DFT results

rev-vdW-DF2 gives hexagonal Cr$_2$GaC [P6$_3$/mmc] a spin magnetic moment μ$_S$ on the chromium atom of 0.49 μB. OFR2 gives C15 LuFe$_2$ a formation enthalpy of -0.1 eV per atom. Experimentally, BeAl2O4 (Pnma) has a band gap of 9.0 eV (chrysoberyl, single crystal). r2SCANh gives olivine-type BeAl$_2$O$_4$ a theoretical smallest valence-to-conduction band separation at the same k-point of 8.38 eV. In the lab, BaFe12O19 (P63/mmc) shows a = 5.89, c = 23.215 Å (magnetoplumbite, powder, 298 K, XRD Rietveld). rVV10 predicts that BaFe12O19 [P63/mmc] has a lattice constant a of 5.727 Å and a lattice parameter c of 22.592 Å.